| Formula | Space group | System | Theory | Remark | Result |
|---|---|---|---|---|---|
| Rh7Bi4S4 | C2/m | (111) surface | r²SCAN | perhaps lowered by a distortion | surface energy per unit area 0.66 J/m² |
| orthorhombic yttrium oxynitrate (YO(NO$_3$)) | No. 54 | - | r2SCAN+D4 | - | rigidity modulus 39 GPa; Young's modulus 96 GPa |
| tetragonal Ag$_3$Hg$_2$In$_3$Te$_8$ | No. 81 | - | r2SCAN+rVV10 | - | mass per unit volume 6.41 g/cm^3; energy relative to competing phases 22 meV per atom; energy of cohesion 2.70 eV atom⁻¹ |
| RbPd3O6 | C2/m | - | r²SCAN | - | formation energy -0.73 eV atom⁻¹ |